Formula  Space group  Theory  Remark  Result
TiCo6Sn6  #191  r2SCAN meta-GGA  -  mean Bader basin volume V_Bader of Ti 12.5 Å^3; mean Bader basin volume V_Bader of Co 13.0 Å^3; mean Bader basin volume V_Bader of Sn 19.6 Å^3
Cs2ZnTe2  #72  r²SCAN+rVV10  -  tellurium 5p occupation number per atom 5.2; barycentre of the filled part of the Te 5p band referenced to the valence band edge Ev -1.11 eV
Ca2Pd2Ga  #71  r2SCAN meta-GGA  metallic, and in good metals electrons carry most of the heat  B/G 2.32; longitudinal speed of sound 4.38 km/s; shear wave velocity 2.29 km/s; Debye velocity 2.56 km/s; Debye temperature θD 274 K; κL,min 0.64 W m-1 K-1
Mg2Au4AlSn  #166  r2SCAN meta-GGA  -  E_form -0.39 eV/atom
KScP2O7  #14  r2SCAN meta-GGA  -  elastic stiffness C44 20.6 GPa; elastic stiffness C55 24.6 GPa; elastic stiffness C66 59.2 GPa; elastic stiffness C15 5.5 GPa; elastic stiffness C25 6.3 GPa; elastic stiffness C35 -7.9 GPa
Rb3Na4Au4  #71  r2SCAN meta-GGA  -  Au 5d partial density of states at the Fermi level per eV per Au atom 0.013
Lu4Ir7Ge6  #229  r2SCAN meta-GGA  -  germanium 4s occupation number per atom 1.3; occupied Ge 4s band centre relative to EF -9.59 eV; germanium 4p occupation number per atom 2.9; occupied Ge 4p band centre relative to EF -3.94 eV
Bi2FeO6  #150  r²SCAN+U  -  d ln M/d ln V -0.04; inverse volume compressibility 144 GPa